The (0 1 0) surface of MnP-type nickel monogermanide (thickness t = 6.9 Å) was studied in LDA (remark: doubtful: it includes the strain energy of another functional's geometry), where its surface energy equals 1.82 J/m².

The (11-20) surface of intermetallic PtAg (P-6m2) (thickness t = 4.2 Å) was studied in PET-OMat-S (machine-learned potential), where its surface energy equals 1.43 J/m².

The (0 0 1) surface of intermetallic Ni3In2Bi2 (C2/m) (thickness t = 15.4 Å) was studied in PBEsol, where its surface energy equals 0.72 J/m².

Within BLYP, the (001) surface of C54 TiSi2 (Fddd) (10.6 Å film) (remark: doubtful: it includes the strain energy of another functional's geometry) is found to have a surface energy of 1.33 J/m².

The (1 1 0) surface of intermetallic AlCu (P4/mmm) (thickness t = 9.8 Å) was studied in PET-OMAD-S (machine-learned potential), where its surface energy equals 1.27 J/m².

Within LDA, the (0 1 0) surface of ordered Zr0.5Ti0.5Si (P2_1/m) (thickness t = 7.3 Å) is found to have a surface energy of 2.19 J/m².

The (1 0 1) surface of L10 FeNi (P4/mmm) (thickness t = 10.3 Å) was studied in EAM (force field), where its surface energy equals 1.76 J/m².

Within PBEsol, the (1 1 0) surface of intermetallic ScAgCdAl (F-43m) (thickness t = 9.4 Å) is found to have a surface energy of 1.14 J/m².